Simulation summary

[PET-OMat-S (machine-learned potential)] V7Ge (I4/mmm): C44 = 30.47 GPa, Hill-averaged Poisson ratio = 0.398, speed of sound (longitudinal, polycrystalline) = 5.810 km s⁻¹, speed of sound (shear waves, polycrystal) = 2.388 km s⁻¹, elastic Debye temperature θD = 337.4 K